Computed values

interstitial F at the Σ9 (221)[1-10] symmetric tilt grain boundary in fluorite CoSi2, 0.79 solute atoms/nm²
functional: RPBE
remark: not checked against measurements
minimum E_seg with respect to an equivalent bulk CoSi₂ site (negative if bound): -1.53 eV